{"formula": "P21/c HfO2 co-doped with 6.25% Gd and 3.12% Ti on the cation sublattice, charge-compensated by vacancies on 1.56% of O sites", "case": "fully relaxed Hf29Gd2TiO63 supercell, one special quasi-random structure", "xc": "r2SCAN+rVV10", "monoclinic angle [degrees]": 99.2, "volume per cation site [Å³]": 34.62}